r2SCAN+rVV10 run on free-standing (001) slab of polar orthorhombic (Pca21) Hf0.5Zr0.5O2 with 6 cation layers, polar axis c, Hf and Zr in alternate planes, with 1 × (O replaced by N on the positive face and H⁺ added on the negative face) per 26 Å² cell (remark: not checked against measurements) finished: mean M–(μ_2-O) bond distance on the face with negative bound charge = 2.01 Å, mean Bader charge on O atoms coordinated to 2 cations on the negatively poled surface = -1.24 e, mean M–(μ_3-O) bond distance on the face with negative bound charge = 2.17 Å, mean Bader charge on O atoms coordinated to 3 cations on the negatively poled surface = -1.35 e, ⟨d(M–OH)⟩ for μ_2-OH on the P− face = 2.18 Å, mean Bader charge on OH bonded to 2 cations at the negative polar face = -0.68 e
r2SCAN+rVV10 run on free-standing (101) slab of polar orthorhombic (Pca21) HfO2 with 8 cation layers, c as the polar axis, biaxial strain of -1.5%, OH⁻/H⁺ adsorbed on the positive/negative polar surfaces, 1 each per 35 Å² (remark: not checked against measurements) finished: mean M–(μ_2-O) bond distance on the face with negative bound charge = 1.97 Å, mean Bader charge on O atoms coordinated to 2 cations on the negatively poled surface = -1.25 e, mean M–(μ_3-O) bond distance on the face with negative bound charge = 2.12 Å, mean Bader charge on O atoms coordinated to 3 cations on the negatively poled surface = -1.31 e, ⟨d(M–OH)⟩ for μ_2-OH on the P− face = 2.20 Å, mean Bader charge on OH bonded to 2 cations at the negative polar face = -0.70 e
r2SCAN+rVV10 run on a free-standing (111) film of 5 cation layers cut from polar orthorhombic (Pca21) ZrO2, polar axis c, with 1 × (OH⁻ added on the positive face and H⁺ added on the negative face) per 46 Å² cell (remark: not checked against measurements) finished: mean M–(μ_2-O) bond distance on the face with negative bound charge = 2.01 Å, mean Bader charge on O atoms coordinated to 2 cations on the negatively poled surface = -1.28 e, mean M–(μ_3-O) bond distance on the face with negative bound charge = 2.16 Å, mean Bader charge on O atoms coordinated to 3 cations on the negatively poled surface = -1.34 e, mean M–(μ_4-O) bond distance on the face with negative bound charge = 2.19 Å, mean Bader charge on O atoms coordinated to 4 cations on the negatively poled surface = -1.34 e
r2SCAN+rVV10 run on unsupported (001) thin film of β-phase (C2/m) Ga2O3 with a thickness of 6 cation layers, ε∥ = +2% (biaxial), both faces clean, (hkl) in the 12.2 × 3.0 × 5.8 Å setting (remark: not checked against measurements) finished: ⟨dM–O⟩ for surface μ_2-O = 1.76 Å, average net atomic charge (Bader) of surface oxygen with 2 cation neighbors = -1.22 e, ⟨dM–O⟩ for surface μ_3-O = 1.93 Å, average net atomic charge (Bader) of surface oxygen with 3 cation neighbors = -1.27 e
r2SCAN+rVV10 run on unsupported 5-cation-layer slab model of the brookite TiO2 (010) surface, indexed with a = 9.2 Å, b = 5.4 Å, c = 5.1 Å, no adsorbates (remark: not checked against measurements) finished: ⟨dM–O⟩ for surface μ_2-O = 1.83 Å, average net atomic charge (Bader) of surface oxygen with 2 cation neighbors = -1.08 e, ⟨dM–O⟩ for surface μ_3-O = 1.94 Å, average net atomic charge (Bader) of surface oxygen with 3 cation neighbors = -1.17 e